Formula, Symmetry, Case, Functional, Ionization potential [eV]
CuIn2PS2, #119, "(100) facet, top layer CuIn2PS2, then CuIn2PS2, from the bulk band edges", DFT-HSE06, 5.52
MgSiP2, #33, "(110) facet, top layer MgP, then Mg, from the bulk band edges", DFT-r2SCAN, 5.43
Na3AlP2, Ibam, "(010) surface, ending in Na over P, from the bulk band edges", DFT-r2SCAN, 2.82
MgZn3Se4, #215, "(110) facet, top layer Zn2Se2, then MgZnSe2, from the bulk band edges", DFT-r2SCAN, 6.25
BeSnAsP, #9, "(010) facet, top layer As, then Sn, from the bulk band edges", DFT-r2SCAN, 5.14
CdZnTe2, #8, "(30-1) facet, top layer CdTe (out of CdZnTe2), then CdZnTe2, from the bulk band edges", r2SCAN+rVV10, 5.39
delafossite LuAgO2, -, "(0001) facet, top layer a half-occupied layer of Ag, then O, from the bulk band edges", DFT-HSE06, 4.64
Cu4TiTe4, #121, "(112) facet, top layer Cu, then 2 Cu, Cu and 4 Te, from the bulk band edges", DFT-r2SCAN, 5.14